formula, space group, method, remark, energy relative to the P6/mmm order [meV/atom]
YSiGe, P63/mmc, HSE06, doubtful: it includes the strain energy of another functional's geometry, 5.572